Simulation summary

With r2SCAN+rVV10, we obtain for Nb adatom on a free-standing GaSe monolayer containing a single top-layer Se vacancy (at the site where it settles coming from above) a Bader charge of Nb of 0.87 e, a m_Hirshfeld(Nb) of 0.94 Bohr magnetons, a net spin magnetization of 1 Bohr magnetons, a nearest-neighbor Nb–Ga distance of 2.54 Å and a nearest-neighbor Nb–Se distance of 2.72 Å.

Calculations on niobium diffusion by exchange with a vacancy in RhAl (Pm-3m) (substituting for Al, as a complex with a vacant Al site) with r2SCAN yield a net Bader charge of the Nb atom in the transition state of 1.43 e, a Nb magnetic moment at the saddle point of 0 Bohr magnetons, a relaxation volume ΔV_rel at the transition state of 6.1 Å^3 and a shortest Nb-Rh interatomic distance at the saddle point of 2.37 Å.